Calculated properties

r²SCAN predicts that IrNiCu4 (space group P4/mmm) has a cell volume per atom of 12 Å^3/atom.
r²SCAN predicts that neutral Sb on the Bi site in IrBiSb (space group P-1, no. 2) (supercell size: 36 atoms, reference: pure elements) has an E_form of -0.4 eV.
r²SCAN+rVV10 gives a neutral Li interstitial in AlCl3 (space group R-3) (32-atom cell) (remark: doubtful) a total spin magnetic moment of the cell of 0.996 μ_B.
HSE predicts that a slab cut parallel to the (110) plane of ScPt2In (thickness ≈ 7 Å, Cd substituted for the outermost In) has a density of states within about 0.2 eV of the Fermi energy of 0.285 states/eV per atom.
MACE-MPA-0 (machine-learned potential) gives Na2TlPO4 (space group I-42m, no. 121) a lowest q = 0 optical phonon frequency ν_opt (minus sign if imaginary) of 32.68 cm-1.
HSEsol predicts that the (110) surface of Fe4Pt3Ni (space group P4/mmm) (3.8 Å film) (remark: doubtful: the cells may be in different spin or electronic states, so their differences needn't come from the stated change) has a net magnetization of 1.9 Bohr magnetons per atom.
GGA-PBEsol gives a neutral Ge monovacancy (9-fold site) in TiTaGe (space group P31m, no. 157) (27-atom host supercell) a density of states within about 0.4 eV of the Fermi energy of 0.629 states/eV per atom.
r²SCAN+rVV10 gives the (010) surface of Y2IrNi (space group Amm2) (11.6 Å film) an electron work function of 3.5 eV.
GGA-PBEsol predicts that Pt5PdCu4(110) surface (space group P4/mmm, no. 123) (3.9-Å-thick slab) has a γ_surf of 2.2 J m⁻².
r²SCAN+rVV10 predicts that Mn substituting for Ni in Nb3NiS6 (space group P6322) (1 in 4) has a density of states within about 0.4 eV of the Fermi energy of 0.388 states/eV per atom, a degree of spin polarisation around E_F of 19.17 %, a total spin magnetic moment of the cell of 9.168 μ_B and a maximum atom-resolved spin moment of 4.208 μ_B.
N12-SX gives InAl3P2As2(010) surface (space group Cm, no. 8) (10.0-Å-thick slab) an E_vac − E_VBM of 5.8 eV.
PBE0 predicts that In at the vanadium position (4-fold site) in Sc2VO5 (space group I-4, no. 82) (1 out of 5) has a calculated E_gap (HOMO-LUMO) of 0.000 eV, a total spin magnetic moment of the cell of 3 μ_B and a maximum atom-resolved spin moment of 0.645 μ_B.